Calculated properties

Q: What does r²SCAN give for trigonal Cs3Bi2Cl9 [P-3m1]?
A: The volume is 34.5 A^3/atom.